Computed values

V_O carrying 2 extra F atoms near the Si<sub>4</sub>O<sub>5</sub>N<sub>2</sub>/Si(001) heterointerface, at a depth of 0.6 Å in amorphous Si<sub>4</sub>O<sub>5</sub>N<sub>2</sub> from interface 1 | r2SCAN (remark: one site in one model; its depth differs with its charge; not checked against measurements) | binding energy (positive if bound) relative to 2 separate atoms of interstitial F 4.7 Å into the amorphous Si4O5N2 (Fermi level at the VBM of Si): 4.61 eV | binding energy (positive if bound) relative to 2 separate atoms of interstitial F 4.7 Å into the amorphous Si4O5N2 (Fermi level at mid-gap of Si): 3.85 eV | binding energy (positive if bound) relative to 2 separate atoms of interstitial F 4.7 Å into the amorphous Si4O5N2 (Fermi level at the CBM of Si): 3.09 eV